First-principles data

| Formula | Symmetry | System | Functional | Result | observed |
|---|---|---|---|---|---|
| MgAl2SiAs4 | I-42m | temperature: 300 | Boltzmann equation in the hybrid HSE06 | mean lattice thermal conductivity at 300 K by the Boltzmann equation in HSE06 35.53 W/(m K); lattice thermal conductivity in its worst direction at 300 K by the Boltzmann equation in HSE06 35.24 W/(m K); ratio of the best direction's lattice thermal conductivity to the worst's at 300 K by the Boltzmann equation in HSE06 1.02; mean width of the phonons, as a share of their frequency, at 300 K by the Boltzmann equation in HSE06 0.40 %; share of the lattice thermal conductivity that is tunnelling between modes at 300 K by the Boltzmann equation in HSE06 0.21 % | - |
| orthorhombic Ag2 La1 Nb1 O9 Ti2 | Fmmm | - | r2SCANh | volume 11.7 Å³ per atom | - |
| cubic Cu2 S1 | Pn-3m | - | DD-r2SCANH with spin-orbit coupling | computed band gap 2.56 eV | Cu2 S1 (P21/c): band gap 1.2 eV (p-type) |
| orthorhombic Ca6 Nb1 O8 | Cmmm | - | r²SCAN | shear modulus 73 GPa; Young's modulus 179 GPa | - |